crystal  case  functional  remark  result
Si(100)-(2×1), with one Cl on each dimer atom  etch step (*Si)2(*SiCl)SiCl + H2O(g) → (*Si)2SiCl(OH) + *SiHCl (H2O breaking the Si-Si dimer bond), 1.18 nm² cell  HSE06-D3(BJ)//r2SCAN+rVV10  r2SCAN+rVV10 missed its lab check on barriers  barrier height ΔE‡ above the adsorbed pre-reaction complex 1.33 eV; E_TS (relative to separated reactants) 1.26 eV; reverse barrier height 1.40 eV; overall energy barrier (largest rise from any state to a later one) 1.33 eV
a-TiO2 with a surface OH coverage of 4.1 per nm²  reaction O-H* + Ru(cymene)(chd) → O-Ru(chd)(cymene·H)* (Ru(cymene)(chd) = (1,3-cyclohexadiene)(p-cymene)ruthenium), surface cell area 1.46 nm²  HSE06-D3(BJ)//r2SCAN+rVV10  r2SCAN+rVV10 missed its lab check on barriers; a lower path may exist; one patch of a glass that a learned potential made  barrier height measured from the adsorbed state 1.84 eV; apparent activation energy relative to the separated reactants 0.28 eV
amorphous Si3N4 with surface densities of 4.3 NH2 and 4.3 NH per nm²  reaction N-H* + SiMe2Cl2 → N-SiMe2Cl* + HCl (SiMe2Cl2 = dichlorodimethylsilane), surface cell area 1.16 nm²  ωB97M-V//r2SCAN+rVV10  r2SCAN+rVV10 missed its lab check on barriers; its edge-sharing tetrahedra may be unusually reactive; one patch of a glass that a learned potential made; the slab has a lower form  barrier height measured from the adsorbed state 0.64 eV; apparent activation energy relative to the separated reactants -0.05 eV
Cu2O(100) slab with 5.6 bridge-bonded OH per nm² (native Cu oxide model)  reaction Mo(MeCp)(CO)2(NO) → Mo(CO)2(NO)* + MeCp* (Mo(MeCp)(CO)2(NO) = dicarbonyl(methylcyclopentadienyl)(nitrosyl)molybdenum), surface cell area 1.43 nm²  rev-vdW-DF2//r2SCAN+rVV10  r2SCAN+rVV10 missed its lab check on barriers  barrier height measured from the adsorbed state 1.93 eV; apparent activation energy relative to the separated reactants 1.21 eV
amorphous Zn2SiO4  reaction Si-O + H2O → Si-OH + H-O of one molecule with one Si-O bond, at one 1.65 Å bond picked as typical, with the attacked Si bonded to 4 O, and the leaving O to 1 Si and 2 Zn at angles of 117° and 134° to the bond  r2SCAN on r2SCAN+rVV10 geometries  barely checked against measurements; a learned potential made the glass; other bonds change too; probably about 0.2 eV too low, to judge by coupled cluster on molecules; the search is unsure in glasses with a metal; the highest of 2 saddles; includes the molecule's move from another atom, where it may react more easily  ΔE‡ relative to the molecule's lowest minimum beside the bond 2.18 eV
a-HfO2 with a surface OH coverage of 6.7 per nm²  reaction C2F3O2* + H* → CF3COOH at a full inhibitor layer of CF3COOH (bound by CF3COOH + OH* → C2O2F3* + H2O; 4.2 per nm²), surface cell area 1.19 nm²  rev-vdW-DF2//r2SCAN+rVV10  r2SCAN+rVV10 missed its lab check on layers' densities and losses; one patch of a glass that a learned potential made  activation energy 1.47 eV; ΔE_rxn to the separated products 1.40 eV
SiO2(101) surface (α-cristobalite) bearing 4.9 OH/nm² as single silanols  reaction O-Hf(NEtMe)3* + glycol → O-Hf(NEtMe)2(OCH2CH2OH)* + HNEtMe (co-reactant's ligand exchange; following O-H* + Hf(NEtMe)4 → O-Hf(NEtMe)3* + HNEtMe; the grafted Hf is bonded to one O and one OH of the surface), 1.63 nm² supercell  r2SCAN+rVV10  this method missed its lab check on barriers  ΔE‡ (from the adsorbed state) 0.18 eV; TS energy vs. separated reactants -0.88 eV; reverse reaction barrier relative to the adsorbed product state 1.00 eV; E_a,overall incl. desorption (largest energy increase from any state to a later one) 0.93 eV
clean (111) facet of Cu  reaction PhCOOH → C7H5O2* + H* (by C-H scission; PhCOOH = benzoic acid), surface cell area 0.88 nm²  RPBE//r2SCAN+rVV10  r2SCAN+rVV10 missed its lab check on barriers  barrier height measured from the adsorbed state 1.62 eV; apparent activation energy relative to the separated reactants 2.34 eV
bare C54 TiSi2(001) surface  reaction C4H10O3P* → C4H9* + HO3P* at a full inhibitor layer of butylphosphonic acid (bound by BuPO3H2 → PC4H10O3* + H*; 3.8 per nm²), surface cell area 1.57 nm²  r2SCAN+rVV10  this method missed its lab check on layers' densities and losses; the slab has a lower form  activation energy 3.03 eV
Ti(0001) with a terrace F density of 0.8 per nm²  etch step *TiF2 + *F → TiF3(g) (the Ti is an adatom, and takes F from the terrace), 1.19 nm² supercell  r2SCAN+rVV10  not checked against measurements; r2SCAN+rVV10's magnetism here may be an artefact  activation barrier 0.63 eV; reverse barrier height referenced to an intermediate 0.12 eV
GaN (0001) face covered with adsorbed hydrogen  reaction GaH(g) + H* → GaH2* (insertion in a surface bond) at a surface Ga atom, 3/4 ML H, 1.05 nm² supercell  r2SCAN+rVV10  not checked against measurements  ΔE‡ (from the adsorbed state) 1.61 eV; TS energy vs. separated reactants -0.99 eV; activation energy of the reverse reaction 1.53 eV
wurtzite ZnO(0001) with a bridging hydroxyl coverage of 5.6 OH/nm²  reaction O-InMe2* + H2O → O-InMe(OH)* + CH4 (co-reactant's ligand exchange; following O-H* + InMe3 → O-InMe2* + CH4; the grafted In is bonded to one O and one OH of the surface), 1.08 nm² supercell  RPBE//r2SCAN+rVV10  r2SCAN+rVV10 missed its lab check on barriers; the polar slab has an unscreened field  ΔE‡ (from the adsorbed state) 1.03 eV; TS energy vs. separated reactants 0.40 eV; reverse reaction barrier relative to the adsorbed product state 1.33 eV
amorphous WO3 with 4.1 OH per nm² (a model of tungsten's native oxide)  reaction Ru(cymene)(chd) → C16H21Ru* + H* (by C-H scission; Ru(cymene)(chd) = (1,3-cyclohexadiene)(p-cymene)ruthenium), 1.46 nm² cell  r2SCAN+rVV10  this method missed its lab check on barriers; a lower path may exist; an electron probably moves on adsorption; one patch of a glass that a learned potential made; the adsorbed molecule is an ion  barrier height measured from the adsorbed state 1.58 eV
F-terminated m-ZrO2(-111) (18.0 F nm⁻²)  ligand transfer F* + AlCl(CH3)2 → Cl* + AlF(CH3)2, which hands Cl to a top Zr atom (originally bonded to 5 F and 3 O), 1.33 nm² supercell  RPBE//r2SCAN+rVV10  r2SCAN+rVV10 missed its lab check on barriers; a higher saddle may lie on the way; the barrier may be largely the molecule's release from another site; the starting site has a lower form; the surface is metastable, as it has a lower form  barrier height measured from the adsorbed state 0.73 eV; E_TS relative to the separated reactants 0.69 eV; activation energy of the reverse reaction, measured from the adsorbed products 0.43 eV
unpassivated Ru(0001) surface  reaction Ru(EtCp)2 → C14H17Ru* + H* (dissociative adsorption), 1.01 nm² supercell  RPBE//r2SCAN+rVV10  r2SCAN+rVV10 missed its lab check on barriers; crowded by its periodic images  ΔE‡ (from the adsorbed state) 1.11 eV; TS energy vs. separated reactants 1.89 eV; activation energy of the reverse reaction 0.68 eV; overall energy barrier (largest rise from any state to a later one) 1.89 eV
clean 2×1-reconstructed Si(001) surface with one P atom at the nearest like surface site to which the reaction site is not bonded  reaction SiH2Cl2(g) → SiHCl2* + H* (dissociative adsorption) at the two atoms of one dimer (bare Si and bare Si), 2.36 nm² supercell  RPBE//r2SCAN+rVV10  r2SCAN+rVV10 missed its lab check on barriers  ΔE‡ (from the adsorbed state) 0.18 eV; TS energy vs. separated reactants 0.39 eV; activation energy of the reverse reaction 2.08 eV; overall energy barrier (largest rise from any state to a later one) 0.39 eV
Si0.5Ge0.5(100)-(2×1):H (1 H per dimer atom)  reaction Si-H* + SiHCl3 → Si-Cl* + SiH2Cl2, surface cell area 1.22 nm²  r2SCAN+rVV10  this method missed its lab check on barriers; one random arrangement of the alloy  barrier height measured from the adsorbed state 1.52 eV; apparent activation energy relative to the separated reactants 1.21 eV
AlN(10-10) slab whose top Al atoms each carry one NH2 and whose top N atoms each carry one H  reaction N-AlEt2* + H → N-AlEt(CH2CH2)* + H2 (hydrogen abstraction by a radical; following N-H* + AlEt3 → N-AlEt2* + C2H6; the grafted Al is bonded to one N and one NH2 of the surface), cell area 0.93 nm²  r2SCAN+rVV10  not checked against measurements  intrinsic activation energy (adsorbed state to transition state) 0.03 eV; energy of the transition state with respect to the infinitely separated reactants -0.02 eV; reverse barrier height measured from the adsorbed product state 0.57 eV; overall ΔE‡ including the desorption step (greatest rise from any state to any that follows it) 0.07 eV
hydroxylated α-Al2O3(0001) surface (15.3 bridging OH nm⁻²)  reaction O-AlMe2* + H2O → O-AlMe(OH)* + CH4 (co-reactant's ligand exchange; following O-H* + AlMe3 → O-AlMe2* + CH4; the grafted Al is bonded to one O and one OH of the surface), 1.37 nm² supercell  HSE06-D3(BJ)//r2SCAN+rVV10  r2SCAN+rVV10 missed its lab check on barriers  ΔE‡ (from the adsorbed state) 0.62 eV; TS energy vs. separated reactants -0.05 eV; reverse reaction barrier relative to the adsorbed product state 1.63 eV
clean InN(0001)-2×2 with In adatoms  reaction SiH4(g) → SiH3* + H* (dissociative adsorption; SiH3 goes to the In adatom and H to the In rest atom) at an adatom and the nearest rest atom (bare In and bare In), 1.30 nm² cell  RPBE//r2SCAN+rVV10  r2SCAN+rVV10 missed its lab check on barriers; other bonds change too  ΔE‡ (from the adsorbed state) 0.30 eV; activation energy of the reverse reaction 0.48 eV; overall energy barrier (largest rise from any state to a later one) 0.43 eV
bare Mo(110)  reaction RuCpEt(CO)2 → C9H9O2Ru* + H* (by C-H scission; RuCpEt(CO)2 = dicarbonyl(cyclopentadienyl)(ethyl)ruthenium), 1.12 nm² cell  optB88-vdW//r2SCAN+rVV10  r2SCAN+rVV10 missed its lab check on barriers  barrier height measured from the adsorbed state 0.30 eV; apparent activation energy relative to the separated reactants -3.39 eV
otherwise H-saturated Ge(001)(2×1)  reaction PH3(g) → PH2* + H* (dissociative adsorption) at the two atoms of one dimer (bare Ge and bare Ge), 2.56 nm² supercell  HSE06-D3(BJ)//r2SCAN+rVV10 with a ωB97M-V cluster correction  r2SCAN+rVV10 missed its lab check on barriers  ΔE‡ (from the adsorbed state) 1.12 eV; TS energy vs. separated reactants 0.14 eV; activation energy of the reverse reaction 1.93 eV
a-MoO3 surface (4.1 OH nm⁻²) representing the native oxide of molybdenum  reaction O-H* + HfCp(OMe)3 → O-Hf(C5H5)(OMe)2* + MeOH (HfCp(OMe)3 = (cyclopentadienyl)trimethoxohafnium), surface cell area 1.46 nm²  r2SCAN+rVV10  this method missed its lab check on barriers; from a constrained structure, not a true saddle; includes a rearrangement of the surface; one patch of a glass that a learned potential made  barrier height measured from the adsorbed state 1.02 eV
OH-terminated amorphous InGaZnO4 (6.9 OH/nm²)  reaction O-H* + SiH3(NiPr2) → O-SiH3* + HNiPr2 (first ligand exchange), 1.16 nm² supercell  RPBE//r2SCAN+rVV10  r2SCAN+rVV10 missed its lab check on barriers; a higher saddle may lie on the way; one patch of a glass that a learned potential made  ΔE‡ (from the adsorbed state) 0.33 eV; TS energy vs. separated reactants 0.90 eV; E_a,overall incl. desorption (largest energy increase from any state to a later one) 0.90 eV